compound	case	functional	remark	substitution energy [eV]
germanium	bromine at a substitutional site, 1 of 54 replaced	r2SCAN	doubtful	2.5